HgAsP (11-20) surface (space group R3m), 7.0 Å slab
functional: v2-sregTM
CBM depth below vacuum: 4.6 eV

TaYN2O (110) surface (space group Pmc21), 9.4 Å slab
functional: HSEsol
CBM depth below vacuum: 3.0 eV

AuK5Cl4 (110) surface (space group C2/m), 12.6 Å slab
functional: hybrid DFT (HSE06)
CBM depth below vacuum: 1.4 eV

In2AgAsSe2 (100) surface (space group I-4m2), 8.5 Å slab
functional: DFT (r2SCAN)
CBM depth below vacuum: 4.7 eV

ZnSn4MgO6, sheet
functional: vdW-DF2
remark: doubtful
CBM depth below vacuum: 3.1 eV

CoTeI (space group C2/m), sheet, 2-layer slab
functional: rVV10
CBM depth below vacuum: 4.5 eV

CuSr2P2O8 (001) surface (space group C2/m), 12.6 Å slab
functional: DFT (PBEsol)
remark: not the ground state
CBM depth below vacuum: 4.9 eV

GaAuBrI3 (space group P1), sheet, 1-layer slab
functional: HSEsol
remark: doubtful
CBM depth below vacuum: 3.6 eV

GaTaO4 (space group C2/m), (100) surface, 6.0 Å film
functional: mTASK
CBM depth below vacuum: 1.1 eV

NaLiBe2As2 (space group P-3m1), (11-20) surface, 7.6 Å film
functional: DFT (PBEsol)
CBM depth below vacuum: 3.1 eV

AuPS2 (space group Pm), sheet, 1 layer
functional: rev-vdW-DF2
remark: doubtful
CBM depth below vacuum: 4.2 eV

alumina (Al2O3) (space group Cmc21), (100)-oriented surface, 19.4 Å slab
functional: SCAN+rVV10
CBM depth below vacuum: 6.7 eV
experimental value: Al2O3 (amorphous): electron affinity 3 eV

rubidium calcium chloride (RbCaCl3) (space group P4/mbm), (101)-oriented surface, 4.4 Å slab
functional: hybrid DFT (HSE06)
CBM depth below vacuum: 1.4 eV

alpha-cristobalite germanium dioxide (001) surface (space group P41212), 9.0 Å slab
functional: DFT (PBEsol)
CBM depth below vacuum: 5.9 eV

Sb6S4Te5 (space group Cm), sheet, 1-layer slab
functional: r²SCAN+rVV10+SOC
remark: doubtful
CBM depth below vacuum: 4.5 eV

K3BiO4 (space group P-1), (110) surface, 7.6 Å film
functional: hybrid DFT (HSE06)
CBM depth below vacuum: 2.4 eV